transition-state theory with Eckart tunneling on ωB97M-V//ωB97X-D3(BJ) gives the gas-phase abstraction Ni(tmeda)Cl2 + OH → Ni(CH3N(CH3)CH2CHN(CH3)CH3)Cl2 + H2O (tmeda: tetramethylethylenediamine) (remark: not checked against measurements; spin-contaminated) a log10 of the per-collision reaction probability at 100 °C in the high-pressure limit of -10.8, a log10 of the per-collision reaction probability at 200 °C in the high-pressure limit of -9.6, a log10 of the per-collision reaction probability at 300 °C in the high-pressure limit of -8.7 and a log10 of the per-collision reaction probability at 400 °C in the high-pressure limit of -8.1.

r2SCAN with spin–orbit coupling gives hexagonal CaZnPb (space group No. 194) (geometry optimized at the r²SCAN level) a v_F (Fermi-surface average) of 6.07 ×10⁵ m/s.

r2SCAN+rVV10 gives the ligand transfer F* + SiCl4 → Cl* + SiFCl3, which hands Cl to a top Hf atom (originally bonded to 5 F and 3 O; already with 1 Cl in place of as many F) on fluorinated m-HfO2(-111) with 18.3 F/nm² (1.31 nm² surface cell) (remark: the starting surface has a lower form; the surface is metastable, as it has a lower form) a difference in zero-point energy between the transition state and the adsorbed state (TS minus adsorbed) of 0.01 eV, a ZPE correction to the transition-state energy (vs. separated reactants) of 0.02 eV, a ZPE contribution to the adsorption energy of the unreacted adsorbed state of 0.01 eV and a ΔE_ZPE for the reaction, from isolated reactants to isolated products of 0.01 eV.

r2SCAN+rVV10 gives InCl3 adsorbed on Si0.5Ge0.5(100)-(2×1), with one H on each dimer atom (coverage 0.82 per nm², intact) (remark: one random arrangement of the alloy; at best metastable, as a reacted form is lower in r2SCAN+rVV10) a total Bader charge summed over the adsorbate atoms, net of nuclear charge of -0.17 e and a vacuum level shift upon adsorption of 0.74 eV.

r2SCAN+rVV10//rev-vdW-DF2 predicts that the elementary step NH2NH* → NH2N* + H* at the Hf/N-terminated (100) surface of HfN (remark: not checked against measurements; the program warned about an electronic state) has a Δ_rE for separately adsorbed species of 0.36 eV.

transition-state theory on r2SCAN+rVV10 gives the reaction Ti(NMe2)4 → Ti(NMe2)3* + NMe2* (Ti(NMe2)4 = tetrakis(dimethylamido)titanium) at a full inhibitor layer of acetylacetone (enol) (bound by Hacac → C5H7O2* + ½ H2; 2.5 per nm²) on clean Ru(0001) (1.57 nm² slab cell, gas phase at 10 Pa) (remark: not checked against measurements; from a constrained structure, not a true saddle; the inhibitors move aside, over an unknown barrier; the product can fall back, so it assumes a further step that takes 1 s; with estimated vibrations) a log10 of the net rate per site in s⁻¹ at 150 °C, ignoring competing reactions of -26.6, a log10 of the net rate per site in s⁻¹ at 250 °C, ignoring competing reactions of -25.3 and a log10 of the net rate per site in s⁻¹ at 350 °C, ignoring competing reactions of -24.5.

r2SCAN with half a core hole gives an O atom (neighbours Ga at 1.85 Å (which has 5 O), In at 2.14 Å (6 O), In at 2.24 Å (6 O)) in InGaZnO4 in the amorphous state (quenched sample no. 2, free of defects, convolved with a 1 eV broadening function, energies calibrated on the observed peak of ZnO) (remark: such values missed their lab check; a learned potential made the glass) an E_peak (O K-edge XAS, peak 5 of 6) of 542.2 eV and an E_peak (O K-edge XAS, peak 6 of 6) of 546.4 eV.

HSE06 on r2SCAN+rVV10 geometries predicts that antipolar orthorhombic (Pbca) HfO2 with La on 6.25% of the cation sites, Sc on 6.25% of the cation sites and compensating vacancies on 3.12% of the O sites (stress-free, one quasi-random Hf28La2Sc2O62 cell) (remark: not checked against measurements) has a calculated energy band gap (counting any defect levels) of 5.1 eV.

r2SCAN+rVV10 on rescaled r2SCAN geometries gives N trapped at a vacancy of Rh in orthorhombic rhodium silicide (space group No. 62) (N coordinated by 3 Si and 1 Rh) (remark: not checked against measurements) an E_b of interstitial N to the vacancy (no ZPE, E_b > 0 for attraction) of 2.23 eV and an energy released when the vacancy captures an interstitial N atom (positive if exothermic, with r²SCAN zero-point correction) of 2.23 eV.

harmonic transition-state theory on RPBE//rev-vdW-DF2 predicts that CCHCHCHCCHCH2CO(ads) → CH2CHCCHCHCHC(ads) + CO(ads) on Rh(111) has a log₁₀ of the forward rate constant k_f (s⁻¹) at 200 °C of 4.8, a log₁₀ of the forward rate constant k_f (s⁻¹) at 300 °C of 6.3, a log₁₀ of the forward rate constant k_f (s⁻¹) at 400 °C of 7.4 and a log₁₀(k_−1/s⁻¹), reverse step, per site with θ = 1 for each reacting adsorbate, T = 300 °C of -4.0.

HSE06 on r2SCAN+rVV10 geometries gives a substrate-free ZrO2 film with a thickness of 6 cation layers, cut parallel to the (100) plane of the polar Pca21 crystal (26 Å² surface cell with 1 × (3 O removed, 2 N substituted in) on each side, polar along [001]) (remark: this method missed its lab check; the k-mesh can miss a band edge) a bulk-based ionization potential (IP) of the surface with higher E_vac of 8.30 eV and an ionization energy from the bulk VBM at the surface with the lower vacuum level of 8.25 eV.

RPBE//rev-vdW-DF2 predicts that the dissociation of adsorbed BCl2 into adsorbed BCl and Cl on Mo(110) (remark: not checked against measurements) has a Δ_rE for separately adsorbed species of -1.27 eV.